When the (10-10) surface of HfCu3 (P63/mmc) is calculated with r²SCAN, the surface energy is 1.58 J/m2.
We ran r²SCAN on LiBiO3 (lithium bismuth oxide) (Pccn, #56) and found that its electronic permittivity by r2SCAN is 5.57.
We ran r²SCAN on HfZr4N (hafnium zirconium nitride) (C2/c, #15) and found that its formation energy is -0.67 eV/atom.
When Pt5Te8 (platinum telluride) (P-3m1, #164) is calculated with r2SCAN+rVV10, the formation energy is -0.32 eV/atom.
We ran PBEsol on a (101)-oriented intermetallic La2Tm3Ru2 surface (P-1, #2) and found that its work function is 2.87 eV.
We ran r²SCAN on Ta3Co4Be7B (tantalum cobalt beryllium boride) (Fm-3m, #225) and found that its magnetic moment is 0.00 μB/atom.
We ran r2SCAN+rVV10 on AlB2 (aluminum boride) (P6/mmm, #191) and found that its bulk modulus is 195 GPa. Experiment gives it a bulk modulus of 170 GPa.
We ran r²SCAN on ScAlTe (scandium aluminum telluride) (P4/nmm, #129) and found that its volume is 23.1 Å³/atom.
We ran r²SCAN on CuTiSe2 (copper titanium selenide) (P2_1/m, #11) and found that its shear modulus is 33 GPa and its Young's modulus is 83 GPa.
We ran r2SCAN+rVV10 on a (01-12)-oriented intermetallic MgPt3 surface (R-3m, #166) (remark: perhaps lowered by a distortion) and found that its surface energy is 1.47 J/m2.
We ran HSE06 on B9C2N9 (P1, #1) and found that its calculated band gap is 2.46 eV.
We ran HSE06 on GeSi4C5 (I-4, #82) and found that its calculated least direct gap is 2.93 eV and its calculated band gap with spin-orbit coupling is 2.31 eV.
When Y26Ni4Co9PdSi13I25 (R3, #146) is calculated with r²SCAN, the density is 5.13 g/cm³, the energy above competing phases is 22 meV/atom, the cohesive energy is 4.54 eV/atom and the states at Fermi level is 0.33 per eV per atom.
We ran r²SCAN on RuNbO4 (ruthenium niobium oxide) (P-42_1m, #113) and found that its calculated least direct gap is 0.37 eV.
We ran r²SCAN on AgBi16Zr15O56 (P1) and found that its formation energy is -2.47 eV/atom.
We ran r²SCAN on Li3CoSn2O8 (lithium cobalt tin oxide) (P-1, #2) and found that its density is 4.83 g/cm³, its energy above competing phases is 134 meV/atom and its cohesive energy is 4.42 eV/atom.
We ran r²SCAN on PbCd7Cl12F6 (P312) and found that its density is 4.33 g/cm³, its energy above competing phases is 20 meV/atom and its cohesive energy is 2.86 eV/atom.
We ran r2SCAN+rVV10 on Zn2SnGeN4 (Pmn2_1, #31) and found that its bulk modulus is 173 GPa.
We ran HSE06 on Zn4PSeSCl (I-4) and found that its magnetic moment is 0.00 μB/atom.
When Sr3Cd2As2Se2 (R-3m, #166) is calculated with r2SCAN+rVV10, the density is 5.31 g/cm³, the energy above competing phases is 2 meV/atom and the cohesive energy is 3.72 eV/atom.
When intermetallic La2CoNi (Amm2, #38) is calculated with r²SCAN, the largest atomic moment is 1.50 μB, the magnetisation is 0.00 T, the size of the spin polarisation at Fermi level is 0.00 % and the lead of parallel spins over the best other order is -16 meV per magnetic atom.
We ran r²SCAN on Mg3Ni20As6 (magnesium nickel arsenide) (Fm-3m, #225) and found that its magnetic moment is 0.00 μB/atom.
We ran HSE06 on CdZn3SeS3 (Cm, #8) (carriers: holes) and found that its hole mass in HSE06, in the lightest direction is 0.41 mₑ, its hole mass in HSE06, in the heaviest direction is 1.56 mₑ, its assured density-of-states mass of the holes in HSE06 is 0.83 mₑ, its complexity factor of the holes in HSE06 is 1.2, its assured complexity factor of the holes in HSE06 is 1.2 and its least vertical distance from the holes' band to the next, near its edge, in HSE06 is 0.03 eV.
We ran HSE06 on Hf3SiO8 (I-42m, #121) and found that its calculated least direct gap is 6.58 eV.